Formula, Space group, Case, Theory, Electron work function [eV]
Y2MgGa2, "P4/mbm, No. 127", (211)-oriented surface, DFT (r2SCAN), 3.62
Ti5VC3, "C2/m, No. 12", (10-1)-oriented surface, DFT (r2SCAN), 3.48
V5Ga2C3, "R-3m, No. 166", (01-18)-oriented surface, DFT (r2SCAN), 3.79
Li3MgGa2, "P6_3/mmc, No. 194", (0001)-oriented surface, DFT (r2SCAN), 2.98